## InAlP2 (space group P-4m2)
r2SCAN results
electron effective mass m*: 0.30 m_e

## Janus SnSSe (space group P3m1, #156), biaxially strained by -1.5% in the (0001) plane
LDA results
electron effective mass m*: 0.29 m_e

## ordered Mg0.6Zn0.4O (space group R-3m, #166), biaxially strained by -3% in the (0001) plane
PBE results
electron effective mass m*: 0.33 m_e

## Zn2SiGeAs4 (space group Pc, #7)
LDA results
electron effective mass m*: 0.25 m_e

## AlB7N8 (space group Cm, #8), at 4 GPa
GLLB-SC results
electron effective mass m*: 1.51 m_e

## M'-type yttrium tantalate
PBEsol results
remark: doubtful: the k-points may have missed a band edge, or a crossing of bands
electron effective mass m*: 1.72 m_e

## GaAl3N4 (space group Cm), +1% biaxial strain in the (001) plane, other dimensions held
r2SCAN results
electron effective mass m*: 0.27 m_e

## MgZnNBr (space group R3m, #160)
RPBE+D3 results
electron effective mass m*: 0.15 m_e

## Pb3ZrTi2O9 (space group P4mm, #99), +2.4% uniaxial deformation along [001]
PBE results
electron effective mass m*: 1.02 m_e

## ordered Ga0.5Al0.5P (space group Pmc2_1, #26), +2.4% axial strain along [001] at fixed cross-section
PBEsol results
electron effective mass m*: 0.27 m_e

## SiH (space group P-3m1, #164), biaxially strained by -3% in the (0001) plane
r²SCAN+D3(BJ) results
electron effective mass m*: 0.30 m_e

## Tl2Na2OBr2 (space group I4/mmm, #139)
LDA results
electron effective mass m*: 0.61 m_e

## Li2PdS2 (space group Immm, #71)
PBE results
electron effective mass m*: 0.39 m_e

## MgZnSi2As4 (space group I-4), -2.4% uniaxial strain along [110]
PBEsol results
remark: doubtful
electron effective mass m*: 0.18 m_e

## SnWO5 (space group Pm, #6), biaxially strained by -0.8% in the (001) plane
PBE results
remark: doubtful
electron effective mass m*: 0.63 m_e

## ordered Sn0.5Si0.5O2 (space group I-4, #82)
PBE results
electron effective mass m*: 0.62 m_e